{"compound": "pristine Co(0001)", "system": "ordered monolayer of the phosphonic acid C8H19O3P (R-PO(OH)2 → RPO3H* + ½ H2, R = octyl), 1-molecule cell, 3.81 molecules/nm²", "method": "BEEF-vdW on rev-vdW-DF2 geometries", "remark": "not checked against measurements; uncertain by about 0.2 μB", "change in spin moment of the ferromagnetic slab upon adsorption [μB per molecule]": 0.1}